Calculated properties

| Compound | Space group | System | Functional | Remark | Result |
|---|---|---|---|---|---|
| cubic TaC | Fm-3m | V_Ta–Cl complex, Cl next to 5 Ta and 9 C, host C displaced off the lattice sites, including the vacancy's formation, Cl taken from Cl2 gas, removed Ta referred to the pure element | r2SCAN+rVV10 on rescaled r2SCAN geometries | not checked against measurements | E_sol (no ZPE) 7.01 eV; E_sol incl. r2SCAN ZPE 7.05 eV |
| tetragonal Nb4N3 | I4/mmm | Co_{i} defect | PBEsol on r2SCAN geometries | not checked against measurements | dissolution energy of Co, referenced to bulk Co 2.24 eV |
| hexagonal Ti | P63/mmc | vacancy-trapped carbon, C 6-fold coordinated to Ti, vacancy creation included, relative to C in diamond | PBEsol on rescaled r2SCAN geometries | not checked against measurements; a site further from the vacancy may bind it more | E_sol (no ZPE) 0.57 eV |
| an extra Ru atom in hydrogenated amorphous carbon (a-C:H) with 36% H | - | charge +1, Fermi level at mid-gap, mean over cells' lowest sites | r2SCAN+rVV10 on r2SCAN geometries | not checked against measurements; the glass is a bond-switching model | E_sol (ref. bulk Ru) 3.18 eV; solution energy relative to a free Ru atom -3.49 eV |
| Co | P63/mmc | interstitial B, ferromagnetic, most stable site, B next to 6 Co, B taken from B2H6 with release of H2 | RPBE | this method missed its lab check on heats of solution | E_sol (no ZPE) 0.72 eV; zero-point-corrected energy of solution ΔE_sol 0.42 eV |
| cubic Al3Sc | Pm-3m | V_Sc–H complex, H coordinated by 4 Al and 1 Sc, vacancy formation energy included, H referenced to H2 gas and removed Sc to elemental Sc | DFT-r2SCAN | not checked against measurements | E_sol (no ZPE) 3.05 eV; zero-point-corrected energy of solution ΔE_sol 3.04 eV |
| single Zn impurity atom in H-free SiOC glass with 9% C | - | q = +2, midgap Fermi level, mean over the most stable site in each supercell | PBEsol on r2SCAN geometries | not checked against measurements; the glass is a bond-switching model | E_sol (ref. bulk Zn) 2.84 eV; solution energy relative to a free Zn atom 1.25 eV |
| trigonal Ta2N | P-31m | V_Ta–Cl complex, Cl coordinated by 5 Ta and 4 N, vacancy formation energy included, Cl referenced to Cl2 gas and removed Ta to elemental Ta | PBEsol on rescaled r2SCAN geometries | not checked against measurements | E_sol (no ZPE) 3.12 eV; E_sol incl. r2SCAN ZPE 3.15 eV |
| glassy ZrO2 | - | one He atom, lowest-energy solute site in one amorphous cell, centred 2.38 Å from the nearest atom of the solute-free host, minimum solute–host separation r(He–O) = 2.41 Å | r2SCAN+rVV10 | not checked against measurements; a learned potential made the glass | solution energy E_sol (gas-phase reference, negative = bound) 0.16 eV; zero-point energy correction to the solution energy 0.05 eV |
| hexagonal Ti3SiC2 | P63/mmc | Co_{i} defect | RPBE on r2SCAN geometries | not checked against measurements | dissolution energy of Co, referenced to bulk Co 0.48 eV |
| orthorhombic NiSi | Pnma | Li_{Si} defect, chemical potentials bounded by the elemental phases or spontaneous vacancy formation, competing compounds not considered | RPBE on r2SCAN geometries | not checked against measurements | dissolution energy of Li from bulk Li (Ni-rich) -0.57 eV; dissolution energy of Li from bulk Li (Si-rich) 0.36 eV |
| cubic Mo | Im-3m | vacancy-trapped carbon, C 5-fold coordinated to Mo, vacancy creation included, relative to C in diamond | r2SCAN+rVV10 on rescaled r2SCAN geometries | not checked against measurements | E_sol (no ZPE) 2.96 eV |
| cubic RhAl | Pm-3m | V_Rh–F complex, F adjacent to 2 Al, relative to the defect-free crystal and gas-phase F2, pure Rh as reservoir for the removed Rh | PBEsol on rescaled r2SCAN geometries | not checked against measurements | E_sol (no ZPE) 0.02 eV; E_sol incl. r2SCAN ZPE 0.03 eV |
| cubic ZrC | Fm-3m | Ru_{i} defect | optB86b-vdW on r2SCAN geometries | not checked against measurements | dissolution energy of Ru, referenced to bulk Ru 7.65 eV |
| orthorhombic TiSi2 | Fddd | La_{Si} defect | DFT-r2SCAN | not checked against measurements; may not be converged with the cell's size | solution energy of La relative to bulk La and bulk Si 3.15 eV |
| amorphous SiO2 of ordinary density, built by bond switching | - | one CO molecule, at one cell's lowest site, centred 3.26 Å from the nearest atom of the undisturbed glass, closest contact C to O 3.13 Å | r2SCAN on r2SCAN+rVV10 geometries | not checked against measurements; the glass is a bond-switching model | solution energy E_sol (gas-phase reference, negative = bound) -0.11 eV |
| MoSi2 | I4/mmm | interstitial Ta | RPBE on r2SCAN geometries | not checked against measurements; may not be converged with the cell's size; it pushes an atom of Mo off its site | dissolution energy of Ta, referenced to bulk Ta 7.00 eV |
| cubic TiC | Fm-3m | Mg_{i} defect | RPBE on r2SCAN geometries | not checked against measurements; it pushes an atom of C off its site | dissolution energy of Mg, referenced to bulk Mg 7.02 eV |
| orthorhombic TiSi | Pnma | N_{i} defect, N incorporated from NH3 with loss of H2, at its preferred site coordinated to 4 Ti and 2 Si | r2SCAN+rVV10 on rescaled r2SCAN geometries | not checked against measurements | E_sol (no ZPE) 1.41 eV; E_sol incl. r2SCAN ZPE 0.97 eV |
| cubic HfN | Fm-3m | Na_{Hf} defect, chemical potentials bounded by the elemental phases or spontaneous vacancy formation, competing compounds not considered | optB86b-vdW on r2SCAN geometries | not checked against measurements | dissolution energy of Na from bulk Na (Hf-rich) 1.18 eV; dissolution energy of Na from bulk Na (N-rich) -0.48 eV |
| hydrogenated amorphous silicon nitride (SiN:H) with 20% H (modelled as Si44N62H26) | - | one Xe atom, at one cell's lowest site, centred 0.73 Å from the nearest atom of the undisturbed glass, closest contact Xe to H 2.42 Å | PBE0-D3(BJ) on r2SCAN+rVV10 geometries | not checked against measurements; the glass is a bond-switching model; counted from a lower form of the glass | solution energy E_sol (gas-phase reference, negative = bound) 0.57 eV |
| glassy Si2N2O | - | one H2O molecule, lowest-energy solute site in one amorphous cell, centred 2.37 Å from the nearest atom of the solute-free host, minimum solute–host separation r(H–O) = 1.72 Å | r2SCAN+rVV10 | not checked against measurements; a learned potential made the glass; for the intact gas, which may also react with the glass | solution energy E_sol (gas-phase reference, negative = bound) -0.73 eV; zero-point energy correction to the solution energy 0.12 eV |
| Nb2N | P-31m | Si on Nb's site | optB86b-vdW on r2SCAN geometries | not checked against measurements | solution energy of Si relative to bulk Si and bulk Nb 2.64 eV |
| interstitial Ir in amorphous Ru72B28 | - | initial guess: largest voids, structure relaxed, mean across sites | DFT-r2SCAN | not checked against measurements; a learned potential made the glass | E_sol (ref. bulk Ir) 0.88 eV; insertion energy at the transition state of the easiest hop, with respect to bulk Ir 2.79 eV |